DFT results

crystal	case	method	shortest B–N bond length at the defect [Å]
2H-aluminium nitride	B substitutional on Al paired with a Ca substitutional on Al, charge state -1, Cs symmetry	HSE06 at r2SCAN's lattice	1.449